Relaxed structures from a DFT study of interstitial F near the interface of amorphous HfO2 on amorphous InGaZn4O7

They can include metastable forms and reference structures, such as a clean host or a free molecule. Learned potentials proposed many of the starting structures, and made any amorphous part.

A periodic cell (FGa22Hf80In22O314Zn88, charge -1), relaxed in HSE06:
527
Lattice="11 11 0 -11 11 0 0 0 26.5684" pbc="T T T"
O -6.612 8.604 0.138
O 4.383 8.603 0.128
O -0.052 7.106 0.545
O -0.053 18.111 0.549
O 2.946 17.478 0.65
O 2.935 6.478 0.659
In 1.479 2.5 0.839
In 1.468 13.518 0.829
O -4.229 8.949 0.915
O 6.764 8.954 0.914
O -1.285 9.49 0.883
O -1.289 20.49 0.877
Zn 0.161 10.781 1.041
Zn 0.158 21.778 1.046
Zn -3.655 7.085 1.099
Zn -3.668 18.088 1.095
O -4.836 5.533 1.315
O -4.841 16.534 1.318
Zn -8.146 8.363 1.437
Zn 2.857 8.362 1.444
Zn -5.091 12.764 1.412
Zn 5.907 12.773 1.408
O 1.286 4.46 1.456
O -9.148 9.955 1.512
O 1.856 9.954 1.505
O -5.849 10.956 1.521
O 5.157 10.964 1.502
O 1.301 15.475 1.458
In -3.018 10.487 1.575
In 7.978 10.493 1.562
O -0.128 1.575 2.016
Zn 4.417 6.03 1.969
O -0.129 12.581 2.009
Zn 4.422 17.034 1.966
Zn -0.832 7.915 2.175
Zn -7.685 11.056 2.171
Zn 3.318 11.065 2.151
Zn -0.831 18.916 2.176
O -3.174 12.407 2.297
O 7.829 12.417 2.272
O 2.631 12.87 2.449
Zn -5.47 9.131 2.492
Zn 5.523 9.146 2.495
O -8.373 12.863 2.467
O -5.588 14.196 2.59
O 5.419 14.2 2.59
O -2.103 4.109 2.682
Zn -4.082 4.359 2.698
O -2.111 15.105 2.675
Zn -4.09 15.353 2.696
Ga -1.694 2.349 2.754
O -2.566 7.227 2.779
Ga -1.694 13.346 2.755
O -2.57 18.228 2.771
O -6.78 7.804 2.884
O 4.227 7.801 2.883
Zn 1.482 5.161 3.197
Zn 1.488 16.172 3.199
O 3.462 5.405 3.604
O -3.965 9.937 3.574
O 7.041 9.95 3.568
O 3.469 16.406 3.6
Zn 0.988 1.838 3.714
O 0.121 6.49 3.662
Zn 0.995 12.842 3.698
In -7.256 14.2 3.727
In 3.747 14.201 3.719
O 0.117 17.497 3.661
O -0.741 9.157 3.921
O -0.752 20.161 3.92
O -7.038 10.593 4.033
O 3.98 10.582 4.008
In -1.952 5.69 4.117
In -1.958 16.686 4.104
O 1.732 3.518 4.428
Zn 8.201 8.65 4.39
Zn -2.79 8.659 4.417
Zn -5.232 11.197 4.409
Zn 5.774 11.203 4.419
O 1.737 14.52 4.416
O -1.046 1.873 4.495
O -1.034 12.871 4.491
O -3.903 4.871 4.621
Ga 3.611 7.031 4.609
O 2.187 8.349 4.588
O -3.912 15.875 4.618
Ga 3.603 18.033 4.608
O 2.178 19.354 4.584
Zn -0.859 10.936 4.711
Zn 10.126 10.935 4.722
Ga 0.405 7.939 4.773
Ga 0.397 18.946 4.774
O -5.98 13.072 5.041
O 5.02 13.072 5.042
O -9.745 11.299 5.098
O 1.278 11.301 5.076
Ga -8.283 10.028 5.181
Ga 2.735 10.028 5.167
Zn -4.628 14.359 5.493
Zn 6.373 14.359 5.496
O -2.726 18.188 5.649
O -2.717 7.183 5.662
O -5.964 7.377 5.713
O 5.039 7.382 5.713
O -0.964 15.948 5.838
Zn 1.046 4.674 5.897
O -0.956 4.947 5.856
Zn 1.042 15.678 5.881
Zn -1.438 3.05 6.093
Zn -4.475 6.145 6.073
O -2.118 10.42 6.089
O 8.897 10.431 6.125
Zn -1.433 14.047 6.087
Zn -4.484 17.143 6.073
O 2.376 6.084 6.224
O 2.373 17.09 6.202
O -5.016 10.835 6.404
O 5.994 10.84 6.408
O 0.086 7.933 6.577
Ga 1.199 12.342 6.631
O 0.084 18.945 6.581
Ga 1.185 1.335 6.655
O -3.234 13.416 6.725
O 7.767 13.417 6.747
Zn -5.701 8.95 6.831
Zn 5.307 8.953 6.84
Zn -6.331 12.32 6.773
Zn 4.682 12.328 6.784
O 0.463 2.981 6.923
O -7.752 9.487 6.902
O 3.276 9.5 6.888
Ga -3.334 11.507 6.923
O 0.473 13.987 6.898
O -5.651 15.505 6.888
O 5.367 15.502 6.887
Ga 7.669 11.505 6.954
In -1.536 6.56 7.312
Zn -0.836 9.569 7.332
In -1.55 17.568 7.285
O -8.146 12.115 7.391
O 2.861 12.123 7.387
Zn 3.721 16.337 7.423
Zn -0.837 20.568 7.367
Zn 3.711 5.337 7.465
Zn 2.013 7.686 7.54
Zn 2.008 18.69 7.541
O 0.132 0.275 7.732
O 0.12 11.284 7.683
O -3.369 5.543 7.984
O -3.384 16.552 7.979
O 6.272 8.35 8.435
O -4.729 8.352 8.428
In -4.446 14.696 8.438
In 6.577 14.687 8.443
Ga -8.341 10.467 8.5
Ga 2.679 10.468 8.487
O -5.775 13.042 8.516
O 5.239 13.039 8.53
Zn 0.634 3.89 8.713
O -0.321 5.578 8.724
O -1.645 8.396 8.712
O -3.308 11.267 8.731
Zn 0.658 14.898 8.687
O -0.306 16.591 8.661
O 3.514 17.902 8.732
O 3.499 6.9 8.768
O 7.687 11.252 8.76
O -1.63 19.391 8.754
O 2.591 4.176 8.918
O 1.477 9.099 8.863
O 2.615 15.17 8.878
O 1.474 20.087 8.907
Zn -7.679 13.394 9.216
Zn 3.319 13.381 9.219
Ga 0.261 11.924 9.413
Ga 0.253 0.935 9.455
In -4.233 6.514 9.603
O -6.818 10.267 9.633
O 4.195 10.266 9.635
Zn -5.256 11.519 9.574
Zn 5.764 11.517 9.596
In -4.28 17.515 9.598
Zn -6.425 8.33 9.683
Zn 4.555 8.327 9.709
O -0.328 2.601 9.814
In -3.305 9.367 9.826
O -8.941 11.831 9.817
O 2.059 11.81 9.808
O -0.302 13.598 9.759
In 7.692 9.351 9.86
O 5.39 15.947 10.039
O -5.654 15.955 10.054
In -0.118 8.931 10.223
O -0.868 10.876 10.342
In -0.111 19.952 10.277
In 3.292 5.582 10.425
O 10.104 10.903 10.389
Zn -2.759 12.375 10.377
Zn 8.268 12.366 10.444
O 7.367 14.137 10.416
O -3.652 14.159 10.39
In 3.35 16.57 10.368
Ga -0.759 16.958 10.366
Ga -0.702 5.932 10.46
O -2.569 17.139 10.838
O -2.541 6.118 10.865
O -4.743 8.053 10.935
O 6.225 8.057 10.941
O 0.528 7.159 11.038
O -4.099 11.014 11.068
O 6.924 11.018 11.108
O -6.959 13.188 11.075
O 4.022 13.175 11.075
O 0.511 18.124 11.051
Zn -5.436 14.41 11.401
Zn 5.559 14.382 11.375
O -7.226 7.366 11.527
O -2.015 8.891 11.474
O -1.998 19.868 11.512
Zn -2.553 4.286 11.63
O 3.744 7.36 11.579
In -7.648 11.095 11.552
In 3.353 11.059 11.552
Zn -2.534 15.293 11.574
O -0.52 15.599 11.611
O -0.521 4.579 11.713
Zn -0.235 13.667 11.713
Zn -0.259 2.639 11.775
O -9.421 9.997 11.949
O 1.604 9.961 11.987
Zn 2.029 8.092 12.103
O 2.484 15.783 12.093
Zn 2.131 19.191 12.057
O 2.432 4.765 12.162
Zn -1.489 10.652 12.227
O -1.915 12.62 12.175
Zn 9.475 10.632 12.271
O 9.083 12.603 12.316
Zn 2.717 2.768 12.417
Zn -2.705 7.414 12.514
Zn 2.712 13.748 12.459
Ga -5.804 8.034 12.585
Ga 5.183 8.03 12.609
O -6.273 9.829 12.602
O 4.762 9.84 12.628
Zn -2.67 18.371 12.559
Zn 0.752 16.735 12.679
Zn -4.592 10.807 12.926
O 1.014 1.919 12.989
Zn 6.431 10.83 12.972
O 0.96 12.992 13.017
Zn 0.592 5.497 13.075
O 5.157 15.022 13.196
O -5.818 15.073 13.233
O -4.462 7.021 13.408
O 6.553 7.028 13.42
O -2.792 4.111 13.55
O -7.32 11.999 13.491
O 3.678 11.998 13.475
O -2.735 15.081 13.495
O 1.525 18.32 13.648
O 1.47 7.172 13.7
Zn -9.93 10.903 13.738
Zn 1.046 10.92 13.727
O -4.536 12.666 13.658
Ga -2.789 13.239 13.724
Zn 3.517 5.033 13.82
O 6.54 12.647 13.818
Zn 3.488 16.011 13.805
O -1.439 6.674 13.856
O -0.779 9.947 13.861
Ga 8.272 13.287 13.883
O -1.417 17.593 13.882
O -0.763 20.966 13.906
Zn -4.483 5.093 13.955
Zn -4.414 16.096 14.005
Zn -0.224 8.124 14.299
O -3.854 9.581 14.283
O 7.221 9.592 14.282
Zn -0.252 19.068 14.304
O 2.93 3.211 14.431
O 2.935 14.23 14.448
F 0.456 15.766 14.384
O -0.058 4.318 14.645
O 4.514 8.149 14.612
O -6.482 8.171 14.612
Zn -6.895 10.31 14.603
Zn 4.068 10.293 14.584
Hf -6.198 13.261 14.694
Hf 4.78 13.256 14.7
O 2.2 9.752 14.925
Hf 1.1 2.712 15.009
O -8.771 9.796 14.95
O -1.897 12.28 14.954
Hf 1.029 13.741 15.072
O 9.325 12.546 15.193
Hf -1.718 5.294 15.348
Hf -1.687 16.101 15.342
Hf 2.573 7.732 15.4
Hf -2.268 10.288 15.375
Hf 8.786 10.309 15.405
Hf 2.583 18.753 15.378
O 3.047 5.772 15.536
Hf -4.486 7.83 15.522
Hf 6.56 7.844 15.51
O 3.09 16.804 15.514
O -3.742 5.88 15.605
O -10.049 11.879 15.624
O 0.977 11.879 15.578
O -3.644 16.931 15.623
O -0.752 14.308 15.797
O -6.152 11.706 15.997
O 4.773 11.693 16.013
O 0.645 7.842 16.112
O -2.542 8.28 16.132
O -3.134 14.711 16.083
O -6 14.792 16.088
O 5.081 14.787 16.063
O 0.645 18.873 16.103
O -2.515 19.358 16.137
O -2.789 3.771 16.229
O -0.703 9.934 16.563
O 7.567 11.452 16.565
O -3.349 11.43 16.677
O -0.711 20.958 16.653
O 1.799 3.318 16.832
Hf -9.669 10.28 16.889
Hf 1.328 10.297 16.878
O 1.855 14.329 16.862
O -5.613 6.573 17.013
O 5.41 6.58 16.985
O -5.14 9.107 16.975
O 5.858 9.114 16.958
Hf -2.122 13.19 17.007
O -1.18 6.005 17.15
O -1.223 16.958 17.104
Hf 3.354 4.627 17.206
O -8.087 8.749 17.173
O 2.909 8.752 17.177
Hf 8.749 13.081 17.219
Hf 3.38 15.655 17.183
Hf -4.404 4.702 17.37
Hf -4.414 15.715 17.38
Hf -0.877 8.019 17.451
Hf -0.863 18.963 17.461
Hf -5.095 11.068 17.677
Hf 5.852 11.068 17.654
O -0.767 3.493 18.08
O -9.054 11.706 18.097
O 1.942 11.716 18.081
Hf -6.516 7.935 18.18
Hf 4.494 7.923 18.158
O -0.848 12.014 18.213
O -0.851 1.008 18.302
O -3.623 13.845 18.318
O 7.234 13.828 18.311
O -0.788 14.508 18.327
O 3.019 6.248 18.405
O 2.996 17.239 18.4
Hf 0.895 2.301 18.528
Hf 0.889 13.321 18.542
O -6.098 15.261 18.537
O 4.89 15.257 18.525
O 0.383 9.364 18.599
O 0.42 20.295 18.623
O -3.33 5.784 18.733
O -3.341 16.844 18.776
O -2.2 8.657 18.933
O -6.281 9.889 18.948
O 4.736 9.874 18.949
O -2.204 19.633 18.926
O 7.466 11.245 19.027
O -3.592 11.168 19.126
O 2.32 3.812 19.214
Hf -1.464 5.099 19.195
O -5.889 12.508 19.204
O 5.085 12.481 19.215
O 0.3 6.843 19.34
O 2.309 14.807 19.255
Hf -1.47 16.131 19.263
O 0.235 17.753 19.294
Hf -1.667 10.645 19.519
Hf 9.326 10.588 19.567
O -5.358 7.446 19.84
O 5.605 7.427 19.835
Hf 1.831 5.678 20.126
Hf -6.811 14.229 20.115
Hf 4.175 14.22 20.107
Hf 1.819 16.665 20.123
Hf -3.33 7.721 20.312
Hf 7.649 7.67 20.279
Hf -3.796 12.999 20.253
Hf 7.183 12.966 20.305
O -2.375 3.617 20.375
Hf 1.042 8.767 20.366
Hf 1.083 19.792 20.4
O 0.615 2.001 20.526
Hf -6.63 10.973 20.547
Hf 4.341 10.95 20.547
O 0.616 12.994 20.532
O -2.438 14.711 20.528
O -8.603 10.316 20.58
O 2.38 10.301 20.564
O -0.082 4.667 20.742
O 2.689 7.56 20.735
O 2.712 18.555 20.692
O 8.959 12.109 20.838
O -2.016 12.167 20.781
O -0.089 15.675 20.821
O -2.04 6.395 20.933
O -0.158 10.329 21.022
O -2.038 17.428 20.988
O -0.142 21.334 21.038
O -5.109 14.378 21.132
O 5.89 14.391 21.119
O 3.571 4.987 21.217
O 3.323 12.646 21.179
O -7.676 12.66 21.166
O 3.565 15.978 21.218
O -2.66 9.52 21.305
O 8.335 9.504 21.283
O 6.139 11.503 21.431
O -4.864 11.537 21.455
Hf -1.018 2.724 21.572
Hf -1.016 13.756 21.582
Hf -6.305 7.369 21.676
Hf 4.688 7.352 21.677
Hf -9.422 11.724 21.842
Hf 1.562 11.709 21.832
O -6.289 9.435 21.876
O 4.698 9.422 21.887
O -0.06 7.959 22.054
O -0.041 18.963 22.064
O -4.297 7.985 22.173
O 6.696 7.971 22.156
O 1.385 5.892 22.337
O 1.402 16.913 22.345
Hf -0.796 5.882 22.47
Hf -0.796 16.881 22.505
O -5.244 5.875 22.645
O 5.765 5.863 22.651
Hf 6.581 10.021 22.707
Hf -4.419 10.052 22.715
O -3.127 13.491 22.737
O 7.854 13.519 22.675
Hf -1.118 9.845 22.838
Hf -1.121 20.834 22.84
O -0.164 1.145 22.944
O -0.176 12.136 22.946
O 1.739 3.226 22.964
O -9.398 9.714 22.995
O 1.576 9.716 22.989
O 1.724 14.226 22.954
Hf -4.428 15.038 22.97
Hf 6.538 15.054 22.972
O -0.706 3.923 23.198
Hf 2.956 4.653 23.162
O -0.704 14.918 23.246
Hf 2.939 15.649 23.155
O -2.726 5.47 23.444
O 3.57 7.233 23.37
Hf 1.547 7.693 23.42
O 3.579 18.282 23.371
Hf 1.548 18.695 23.449
O -2.725 16.461 23.468
O -2.719 10.852 23.581
O 8.276 10.856 23.557
O -6.369 14.469 23.638
O 4.619 14.468 23.631
O -2.151 8.235 23.777
O -8.626 11.97 23.772
O 2.361 11.969 23.77
O -2.156 19.233 23.772
Hf -3.893 7.072 24.093
Hf -3.901 18.058 24.087
O -5.273 11.578 24.248
O 5.724 11.581 24.228
Hf 0.528 2.461 24.487
O -0.022 6.719 24.472
O -4.951 8.878 24.508
O 6.057 8.879 24.496
Hf 0.526 13.455 24.486
O -0.027 17.713 24.49
Hf 7.753 12.484 24.641
Hf -3.231 12.487 24.662
O -0.232 20.662 24.738
O -0.234 9.672 24.75
Hf 4.055 12.862 24.845
Zn -1.874 4.12 24.89
O 2.469 5.643 24.881
Hf -6.936 12.866 24.851
Zn -1.868 15.111 24.93
O 2.468 16.671 24.865
Hf -9.168 10.422 24.986
Hf 1.825 10.418 24.98
O -3.824 14.557 24.991
O 7.169 14.554 24.965
O -1.467 2.084 25.107
O -1.454 13.075 25.149
O 2.154 8.403 25.24
O -5.404 6.109 25.256
O 5.592 6.116 25.262
O 2.15 19.409 25.267
Hf 3.895 7.145 25.475
Hf -7.089 7.157 25.469
O 2.387 2.886 25.581
Hf -1.143 8.085 25.632
O 2.393 13.895 25.57
Hf -1.152 19.087 25.639
O -0.023 4.098 25.73
O 3.657 11.004 25.742
O -7.345 11.007 25.754
O -0.006 15.09 25.758
O -2.807 6.994 25.906
O -2.813 17.997 25.905
O 0.815 0.869 26.043
O 0.829 11.87 26.048
Hf -5.447 10.169 26.066
Hf 5.55 10.165 26.055
O -3.736 11.375 26.334
O 7.275 11.367 26.305
Zn -5.108 15.388 26.258
Zn 5.894 15.386 26.256
Hf 1.082 5.63 26.395
O -5.913 13.591 26.382
O 5.094 13.588 26.37
Hf 1.091 16.642 26.395
